Simulation summary

Compound  Symmetry  System  Method  Result  measured
rutile TiO$_2$  -  -  r²SCAN  strongest Raman line 600 cm-1; strongest Raman line percent of area 61; strongest Raman line efficiency 1900 ×10⁻⁹ per cm per sr; total Raman efficiency 3100 ×10⁻⁹ per cm per sr; mean electronic permittivity 7.00  electronic permittivity = 7.37 (rutile, weighted mean over directions)
K2NiP2  Cmcm  -  r²SCAN  formation energy -0.6 eV/atom  -
SbO(AsO$_4$)  P2$_1$2$_1$2$_1$  600 K  r²SCAN  median free path (heat carriers) 22 nm; median speed (heat carriers) 2.8 km/s; median lifetime (heat carriers) 7.4 ps  -
MgHg3Te4  I-42m  holes  HSE06+SOC  Seebeck coefficient at 900 K (doping 1e+18 per cm³) 79 μV/K; Seebeck coefficient at 900 K (doping 1e+19 per cm³) 396 μV/K; Seebeck coefficient at 900 K (doping 1e+20 per cm³) 221 μV/K; Seebeck coefficient at 900 K (doping 1e+21 per cm³) 86 μV/K  -
Ca$_2$MgSbAs  Cmc2$_1$  600 K  r2SCAN+rVV10  cubic forces at classical thermal displacements percent of harmonic 26; four phonon percent of heat carrying phonons scattering 8; tunnelling percent of conductivity 10  -
Rb$_2$Li$_{14}$Pb$_3$O$_{14}$  Immm  holes  r2SCAN+SOC  Seebeck coefficient at 900 K (doping 1e+18 per cm³) 863 μV/K; Seebeck coefficient at 900 K (doping 1e+19 per cm³) 664 μV/K; Seebeck coefficient at 900 K (doping 1e+20 per cm³) 466 μV/K; Seebeck coefficient at 900 K (doping 1e+21 per cm³) 271 μV/K  -
PtRhF$_6$  P$\bar{1}$  600 K  r²SCAN  lattice thermal conductivity (a) 5.2 W/(m K); lattice thermal conductivity (b) 4.3 W/(m K); lattice thermal conductivity (c) 6.4 W/(m K)  -
tetragonal SrMoO$_4$  -  O 1s core electrons, reference: IrO2, in space group 136  r²SCAN  binding energy from the valence band top 527.96 eV; binding energy shift -2.04 eV; initial state part of the shift -3.54 eV; screening part of the shift 1.50 eV  -